an antiparallel bilayer of H-WTe2 on SnS2 midway between AbC AcA and AbC BaB stacking (sites lettered from the bottom, anions in capitals, strained to a common lattice) was studied in optB86b-vdW (remark: not checked against measurements; rough, as the gap is nearly or fully closed; sensitive to the choice of valence shells), where its energy relative to AbC AcA stacking equals 33.69 meV per unit cell and its d_int (distance between the layers' facing atomic planes) equals 3.326 Å.